Simulation summary

(100) NbO₄Ti surface (space group Pmma), film 5.8 angstroms in thickness / N12 / net spin moment 0.05 μ_B/atom
AlGaIn₆N₈ (space group Cm), neutral N vacancy (VN) (site 4 of 8), periodic cell with 32 atoms / vdW-DF2 (remark: doubtful) / cell spin magnetic moment 0.094 μ_B / highest spin moment of any atom 0.011 μ_B
BaBi₂SSr₃ (space group I4mm) / DFT-r2SCAN / heat of formation -1.48 eV per atom
C₅Ta₂Ti₈ (space group P1̄), neutral Ta vacancy (VTa), pure-element reservoirs, 30-atom supercell / DFT-r2SCAN / defect formation energy 3.98 eV
Al₄As₄InP (space group Imm2) / DSH / calculated largest gap near EF 2.268 eV / calculated E_gap (HOMO-LUMO) 2.268 eV
(100) Cu₂GaHf₂ surface (space group P4/mbm), film 13.0 angstroms in thickness / DFT-HSE06 / density of states N(E) averaged over approximately EF ± 0.2 eV 0.446 states/eV per atom
(001) AuBaGa₂ surface (space group Cmcm), film 14.4 angstroms in thickness / r2SCAN+SOC / work function φ 3.13 eV
AlNSiTi (space group P6₃mc) / DFT-PBEsol / mean atomic volume 11.9 A^3/atom
Hf2PdSi2 (space group Immm) / SevenNet-l3i5 (machine-learned potential) / lowest zone-centre optic mode frequency (negative when imaginary) 91.16 1/cm
BaZn2GeSi (space group I4mm), neutral Ge vacancy, 25-atom cell, from the pure elements / DFT-HSE06 (remark: doubtful: it includes the strain energy of another functional's geometry) / defect formation energy 1.74 eV
(001) Au₃Sn₃Sr surface (space group Pmmn), film 9.5 angstroms in thickness / r2SCAN+SOC / calculated VBM–CBM gap 0.00 eV
SSe₅Sn₂Ta (space group Cm), ultrathin sheet, 1L nanosheet / r2SCAN+D3(BJ) / cleavage energy 0.31 J m-2
CaVGe3 (space group P63/mmc) / DFT-HSE06 / calculated VBM–CBM gap 0.00 eV
geikielite (MgTiO3) (space group R-3), Cd substituting for Ti, 7.14% Cd / r2SCAN+D3(BJ) / cell spin magnetic moment 2 μ_B / highest spin moment of any atom 0.352 μ_B
AsCsP₂Zn₄ (space group P4/mmm), neutral As vacancy (VAs), periodic cell with 32 atoms / DFT-r2SCAN / highest spin moment of any atom 0.035 μ_B
(110) ordered W₀.₅Mo₀.₅Pd₂ surface (space group P4/mmm), film 7.7 angstroms in thickness / DFT-PBEsol / surface energy γ 2.42 J m-2